In6P2NAs3 [P31m]
functional: MACE-MPA-0 (machine-learned potential)
E_f: -0.14 eV atom⁻¹